BLYP predicts that CuGaSi₂O₆ (space group R3, rhombohedral) (+1% biaxial strain parallel to (0001)) has a volume of 9.8 Å³/atom. vdW-DF gives SnW₂O₈ (space group P3̄m1, trigonal) (remark: doubtful: it includes the strain energy of another functional's geometry) a formation energy of -2.17 eV/atom. r²SCAN gives FeCoPt₂ (space group Pmmm, orthorhombic) a magnetic moment of 1.48 μB/atom. PET-MAD-S 1.6 (machine-learned potential) predicts that Si₃GeC₄ (space group P3m1, trigonal) has a volume of 10.7 Å³/atom.